vdW-DF-cx gives Se-site Te (TeSe) in AgSe2NbO7 (Cmcm) (1 out of 8) (remark: doubtful: it includes the strain energy of another functional's geometry) a substitution energy of -0.86 eV. TM predicts that Co substituting for Pt in Y2PtSi3 (P6/mmm) (1 in 4) has a substitution energy of 1.20 eV. WC gives Sn-site Al (AlSn) (site 3 of 3) in BaSn3S4 (Pm) (1 out of 12) (remark: doubtful: it includes the strain energy of another functional's geometry) a substitution energy of 0.21 eV. HSE06 gives As-site S (SAs) (site 3 of 3) in In8P4As3Sb (P3m1) (1 out of 9) a substitution energy of 0.29 eV. optB88-vdW gives Ti-site Hf (HfTi) in Ti2Mo (I4/mmm) (1 out of 18) (remark: doubtful: it includes the strain energy of another functional's geometry) a substitution energy of 0.12 eV. GAM gives Nb-site Hf (HfNb) (5-fold site) in γ-Nb4N3 (I4/mmm) (1 out of 20) a substitution energy of -1.13 eV. HSE06 predicts that Bi-site Pb (PbBi) in Ba5Sn2Bi (Fmmm) (1 out of 4) (remark: doubtful: it includes the strain energy of another functional's geometry) has a substitution energy of 0.96 eV. r2SCAN gives S-site P (PS) (site 1 of 3) in Cd2Zn4S3Se3 (P3m1) (1 out of 12) a substitution energy of 2.12 eV. PBEsol gives Pt-site Ag (AgPt) in MgPt2Ga (P4/mmm) (1 out of 16) a substitution energy of 1.49 eV. vdW-DF2 gives Sc-site Zr (ZrSc) in Cs2ScCl5 (P4/mmm) (1 out of 4) (remark: doubtful: it includes the strain energy of another functional's geometry) a substitution energy of 2.00 eV. optPBE-vdW gives Cl-site Te (TeCl) in a sheet of RuTlOCl4 (1 out of 16) (remark: doubtful: it includes the strain energy of another functional's geometry) a substitution energy of 1.41 eV. r2SCAN predicts that O-site N (NO) (6-fold site) in Ca4O3F2 (C2/m) (1 out of 9) has a substitution energy of 5.57 eV. HSE06 predicts that Pb substituting for Ge (site 2 of 2) in Y2Ge (P31m) (1 in 9) has a substitution energy of 0.48 eV. PBEsol gives Cu-site Au (AuCu) in Zr2CuS4 (I4_1/amd) (1 out of 4) a substitution energy of 1.03 eV. HSE06 gives Au substituting for Pd (4-fold site) in Ca2MgPd3As4 (P-4m2) (1 in 12) a substitution energy of 0.65 eV. HSE06 gives Ba-site Bi (BiBa) in Ba2LaTaO6 (R-3) (1 out of 6) a substitution energy of 6.07 eV. r2SCAN gives Fe substituting for Co (site 2 of 3) in Ti2Co3Sn2 (R3m) (1 in 12) (remark: doubtful) a substitution energy of 0.49 eV. r2SCAN+SOC predicts that Sc-site Sb (SbSc) (15-fold site) in Sc5Si3 (P6_3/mcm) (1 out of 20) (remark: doubtful: it includes the strain energy of another functional's geometry) has a substitution energy of 1.72 eV. PBEsol gives Si substituting for Ga (site 2 of 3) in Ca2PtPd3Ga4 (C222) (1 in 12) a substitution energy of -0.02 eV. PBEsol gives As substituting for Te (site 1 of 3) in Ba2AlTe4 (P21/m) (1 in 16) (remark: doubtful) a substitution energy of 1.76 eV. PET-OMat-S (machine-learned potential) gives Nb-site Sb (SbNb) in Z-phase NbCrN (1 out of 8) a substitution energy of 4.98 eV. BLYP predicts that Ca-site Hf (HfCa) in CaY2Al9 (R-3m) (1 out of 4) (remark: doubtful: it includes the strain energy of another functional's geometry) has a substitution energy of 1.22 eV. PET-MAD-S 1.6 (machine-learned potential) predicts that Pd-site Li (LiPd) in Pd2AuAl (P4/mmm) (1 out of 16) has a substitution energy of 0.20 eV. r2SCAN+D3(BJ)-ATM gives Ti-site vanadium in CaTiGeO5 (C2/c) (1 out of 4) (remark: doubtful: it includes the strain energy of another functional's geometry) a substitution energy of 2.10 eV. WC predicts that Ru substituting for Pd in PdAl (P213) (1 in 16) (remark: doubtful: it includes the strain energy of another functional's geometry) has a substitution energy of 1.05 eV. HSE06 gives Ge-site Pb (PbGe) in Hf3Ti2Ge3 (P6_3/mcm) (1 out of 12) a substitution energy of 2.11 eV. r2SCAN gives Ti-site vanadium in TiCu2Al (Fm-3m) (1 out of 8) a substitution energy of 1.02 eV. r2SCAN gives As substituting for P (4-fold site) in Sr2Cu4GeP3 (P-4m2) (1 in 12) a substitution energy of -0.06 eV. MACE-MPA-0 (machine-learned potential) predicts that Ta-site Mn (MnTa) in TaIrSi (Pnma) (1 out of 8) has a substitution energy of 0.87 eV. PBEsol predicts that S-site Se (SeS) in chalcopyrite CuBS2 (1 out of 16) has a substitution energy of 0.69 eV. HSE06+D3(BJ) gives Hf-site Sn (SnHf) (site 2 of 3) in Hf3ZrS7Se (P3m1) (1 out of 12) a substitution energy of 4.10 eV. MACE-MPA-0 (machine-learned potential) gives Co-site Si (SiCo) in Heusler FeCo2Ga (1 out of 16) a substitution energy of 1.23 eV.